According to ωB97X-D3(BJ), the gas-phase protolysis ScCp3 + HI → ScCp2I + CpH has a Sc-I distance (new bond in the first product) of 2.72 Å, a Sc-I Mayer bond order (new bond in the first product) of 0.99, a Hirshfeld charge on the Sc in the first product of 0.40 e, a H-C distance (new bond in the second product) of 1.11 Å and a H-C Mayer bond order (new bond in the second product) of 0.92. At the ωB97X-D3(BJ) level, gaseous ScI2 (name: scandium diiodide) shows a Sc-I distance (center to ligand) of 2.688 Å and a I-Sc-I angle of 178 degrees.